Computed values

Crystal; System; Method; Remark; Core-level Zr 3d5/2 binding-energy shift (relative to Zr bonded to 4 Cl in gaseous ZrCl4) [eV]
Si3N4(10-10) (β phase, NH2: 4.5 nm⁻², NH: 4.5 nm⁻²); Zr atom (bonded to 4 Cl, and to 2 N of the surface) of intact adsorbed ZrCl4, adsorbed at a surface density of 0.76 × 10¹⁴ per cm²; HSE06 ΔSCF on r2SCAN+rVV10 geometries; "not checked against measurements; less sure for a transition metal in a compound"; -3.10